First-principles data

## wurtzite AlN with Lu on 16.7% of the cation sites, (0001) film at -1% biaxial strain, one quasi-random Al40Lu8N48 cell
r²SCAN+rVV10 results
remark: not checked against measurements
clamped static relative permittivity perpendicular to the c axis: 8.47
static k value along c at fixed strain: 10.34

## Ca and Si co-doped wurtzite AlN (16.7% and 16.7% of cation sites, respectively), (0001) film, εxx = εyy = +3%, single SQS cell (Al32Ca8Si8N48)
r²SCAN+rVV10 results
remark: not checked against measurements
clamped static relative permittivity perpendicular to the c axis: 10.14
static k value along c at fixed strain: 10.72

## wurtzite Al0.75Sc0.25N doped with Mg on 12.5% of cation sites and charge-compensated by vacancies on 4.17% of the N sites, 0 GPa, Al30Sc12Mg6N46 quasirandom supercell, single configuration
r²SCAN+rVV10 results
clamped static relative permittivity perpendicular to the c axis: 9.37
static k value along c at fixed strain: 13.45

## lanthanum-doped wurtzite GaN (8.33% of cation sites), (0001) film, εxx = εyy = -1%, single SQS cell (Ga44La4N48)
PBEsol results
remark: not checked against measurements
clamped static relative permittivity perpendicular to the c axis: 11.52
static k value along c at fixed strain: 13.07

## wurtzite AlN with Mg on 16.7% of the cation sites and Si on 16.7% of the cation sites, (0001) film at -2% biaxial strain, one quasi-random Al32Mg8Si8N48 cell
r²SCAN+rVV10 results
remark: not checked against measurements
clamped static relative permittivity perpendicular to the c axis: 7.76
static k value along c at fixed strain: 9.07

## Zn and Ti co-doped wurtzite AlN (8.33% and 8.33% of cation sites, respectively), (0001) film, εxx = εyy = +2%, single SQS cell (Al40Zn4Ti4N48)
r2SCAN results
remark: not checked against measurements
clamped static relative permittivity perpendicular to the c axis: 9.20
static k value along c at fixed strain: 12.34

## wurtzite Al0.67Sc0.33N with Gd on 8.33% of the cation sites, stress-free, one quasi-random Al28Sc16Gd4N48 cell
LDA results
clamped static relative permittivity perpendicular to the c axis: 10.62
static k value along c at fixed strain: 14.77

## calcium-doped wurtzite ZnO (33.3% of cation sites), 0 GPa, Zn32Ca16O48 quasirandom supercell, single configuration
LDA results
remark: not checked against measurements
clamped static relative permittivity perpendicular to the c axis: 8.48
static k value along c at fixed strain: 10.87

## (Mg, Hf)-codoped wurtzite AlN (25% and 25% of cation sites, respectively) with alternating doped and undoped basal planes, σ = 0, Al24Mg12Hf12N48 supercell
PBEsol results
clamped static relative permittivity perpendicular to the c axis: 10.33
static k value along c at fixed strain: 12.69

## Ca and Hf co-doped wurtzite AlN (16.7% and 16.7% of cation sites, respectively), (0001) film, εxx = εyy = -3%, single SQS cell (Al32Ca8Hf8N48)
PBEsol results
remark: not checked against measurements
clamped static relative permittivity perpendicular to the c axis: 10.21
static k value along c at fixed strain: 11.96

## neodymium-doped wurtzite AlN (33.3% of cation sites), 0 GPa, Al32Nd16N48 quasirandom supercell, single configuration
r2SCAN results
clamped static relative permittivity perpendicular to the c axis: 12.63
static k value along c at fixed strain: 15.35

## B and La co-doped wurtzite AlN (12.5% and 12.5% of cation sites, respectively), 0 GPa, Al36B6La6N48 quasirandom supercell, single configuration
PBEsol results
clamped static relative permittivity perpendicular to the c axis: 13.26
static k value along c at fixed strain: 14.69

## Be and Si co-doped wurtzite GaN (8.33% and 8.33% of cation sites, respectively), 0 GPa, Ga40Be4Si4N48 quasirandom supercell, single configuration
HSE06 results
remark: not checked against measurements
clamped static relative permittivity perpendicular to the c axis: 9.46
static k value along c at fixed strain: 10.73

## indium-doped wurtzite GaN (8.33% of cation sites), (0001) film, εxx = εyy = +2%, single SQS cell (Ga44In4N48)
PBEsol results
remark: not checked against measurements
clamped static relative permittivity perpendicular to the c axis: 11.17
static k value along c at fixed strain: 11.91

## Ga and Y co-doped wurtzite AlN (8.33% and 8.33% of cation sites, respectively), 0 GPa, Al40Ga4Y4N48 quasirandom supercell, single configuration
HSE06 results
clamped static relative permittivity perpendicular to the c axis: 8.55
static k value along c at fixed strain: 10.12

## indium-doped wurtzite AlN (8.33% of cation sites), (0001) film, εxx = εyy = 0%, single SQS cell (Al44In4N48)
r2SCAN results
remark: not checked against measurements
clamped static relative permittivity perpendicular to the c axis: 8.09
static k value along c at fixed strain: 9.49

## Ca and Zr co-doped wurtzite AlN (16.7% and 16.7% of cation sites, respectively), 0 GPa, Al32Ca8Zr8N48 quasirandom supercell, single configuration
r²SCAN+rVV10 results
clamped static relative permittivity perpendicular to the c axis: 10.23
static k value along c at fixed strain: 13.37

## wurtzite GaN with Er on 4.17% of the cation sites, stress-free, one quasi-random Ga46Er2N48 cell
HSE06 results
remark: not checked against measurements
clamped static relative permittivity perpendicular to the c axis: 9.48
static k value along c at fixed strain: 10.60

## Be and Sn co-doped wurtzite GaN (4.17% and 4.17% of cation sites, respectively), 0 GPa, Ga44Be2Sn2N48 quasirandom supercell, single configuration
r2SCAN results
remark: not checked against measurements
clamped static relative permittivity perpendicular to the c axis: 9.85
static k value along c at fixed strain: 10.91

## Zn and Zr co-doped wurtzite AlN (8.33% and 8.33% of cation sites, respectively), (0001) film, εxx = εyy = -3%, single SQS cell (Al40Zn4Zr4N48)
r2SCAN results
remark: not checked against measurements
clamped static relative permittivity perpendicular to the c axis: 8.55
static k value along c at fixed strain: 10.92

## Li and Ti co-doped wurtzite GaN (4.17% and 8.33% of cation sites, respectively), 0 GPa, Ga42Ti4Li2N48 quasirandom supercell, single configuration
PBEsol results
remark: not checked against measurements
clamped static relative permittivity perpendicular to the c axis: 10.98
static k value along c at fixed strain: 12.36

## Ca and Si co-doped wurtzite GaN (8.33% and 8.33% of cation sites, respectively), (0001) film, εxx = εyy = +2%, single SQS cell (Ga40Ca4Si4N48)
r²SCAN+rVV10 results
remark: not checked against measurements
clamped static relative permittivity perpendicular to the c axis: 10.89
static k value along c at fixed strain: 11.22

## lanthanum-doped wurtzite GaN (16.7% of cation sites), (0001) film, εxx = εyy = -3%, single SQS cell (Ga40La8N48)
LDA results
remark: not checked against measurements
clamped static relative permittivity perpendicular to the c axis: 12.68
static k value along c at fixed strain: 14.45

## gadolinium-doped wurtzite Al0.67Sc0.33N (4.17% of cation sites), 0 GPa, Al30Sc16Gd2N48 quasirandom supercell, single configuration
LDA results
clamped static relative permittivity perpendicular to the c axis: 10.20
static k value along c at fixed strain: 14.52

## Sc-substituted wurtzite AlN (33.3% of all cation sites) with substitution limited to every second c-plane cation layer, σ = 0, Al32Sc16N48 supercell
HSE06 results
clamped static relative permittivity perpendicular to the c axis: 9.41
static k value along c at fixed strain: 11.28

## wurtzite Zn0.67Mg0.33O with 2.08% of the anions replaced by Se, 0 GPa, Zn32Mg16O47Se quasirandom supercell, single configuration
LDA results
remark: not checked against measurements
clamped static relative permittivity perpendicular to the c axis: 7.76
static k value along c at fixed strain: 8.79

## wurtzite GaN doped with Be on 6.25% of cation sites and charge-compensated by vacancies on 2.08% of the N sites, 0 GPa, Ga45Be3N47 quasirandom supercell, single configuration
LDA results
remark: not checked against measurements
clamped static relative permittivity perpendicular to the c axis: 9.79
static k value along c at fixed strain: 10.74

## Ca and Ti co-doped wurtzite Al0.67Sc0.33N (2.08% and 2.08% of cation sites, respectively), 0 GPa, Al30Sc16TiCaN48 quasirandom supercell, single configuration
HSE06 results
clamped static relative permittivity perpendicular to the c axis: 9.48
static k value along c at fixed strain: 13.25

## wurtzite AlN with Be on 12.5% of the cation sites and compensating vacancies on 4.17% of the N sites, stress-free, one quasi-random Al42Be6N46 cell
PBEsol results
clamped static relative permittivity perpendicular to the c axis: 8.20
static k value along c at fixed strain: 9.94

## Ca and Ti co-doped wurtzite AlN (16.7% and 16.7% of cation sites, respectively), (0001) film, εxx = εyy = 0%, single SQS cell (Al32Ca8Ti8N48)
r2SCAN results
remark: not checked against measurements
clamped static relative permittivity perpendicular to the c axis: 10.20
static k value along c at fixed strain: 12.95

## Sc-substituted wurtzite GaN (25% of all cation sites) with substitution limited to every second c-plane cation layer, σ = 0, Ga36Sc12N48 supercell
LDA results
remark: not checked against measurements
clamped static relative permittivity perpendicular to the c axis: 10.84
static k value along c at fixed strain: 12.20

## boron-doped wurtzite AlN (4.17% of cation sites), (0001) film, εxx = εyy = +1%, single SQS cell (Al46B2N48)
r²SCAN+rVV10 results
remark: not checked against measurements
clamped static relative permittivity perpendicular to the c axis: 8.21
static k value along c at fixed strain: 9.49